First-principles data

| compound | symmetry | case | functional | remark | result |
|---|---|---|---|---|---|
| SiIOCH(CH2N(CH3)2)(CH3) adsorbed on the Si-terminated (111) surface of NiSi2 | - | - | rev-vdW-DF2 | - | shortest bond from adsorbate N to surface Si 2.14 Å; shortest bond from adsorbate Si to surface Si 2.39 Å; shortest bond from adsorbate Si to surface Ni 2.72 Å; longest C-C bond length within the adsorbate 1.54 Å; longest C-N bond length within the adsorbate 1.51 Å; C-O bond length within the adsorbate 1.45 Å |
| bare Ir(111) surface | - | C atom (in CO; bonded to O, and to Ir of the surface; one of 2 alike) of reacted CoCp(CO)2 (split into C5H5Co (on Ir) and 2 × CO (on Ir)), adsorbate coverage of 0.98 per nm² | RPBE ΔSCF on r2SCAN+rVV10 geometries | not checked against measurements; other products may be lower | core-level C 1s binding-energy shift (relative to C bonded to O and Co in gaseous CoCp(CO)2, after adding the adsorbate-free surface's work function) -1.19 eV |
| CuAl2 | I4/mcm | Mn on Cu's site, rich limits set by the pure elements or spontaneous vacancies, ignoring other compounds | optB86b-vdW on r2SCAN geometries | not checked against measurements | solution energy (Cu-rich, Mn from bulk Mn) 0.33 eV; solution energy (Al-rich, Mn from bulk Mn) -0.15 eV |
| H_i near the SiO2/4H-SiC(1-100) interface | - | 2.0 Å into the 4H-SiC from interface 1, bonded to 1 C + 1 Si at charge +1, bonded to 1 C at charge -1 | hybrid DFT (HSE06) | one site in one model; this method missed its lab check; includes rebonding | mass-weighted displacement ΔQ between the charge states (+1/-1) 6.1 amu^½ Å |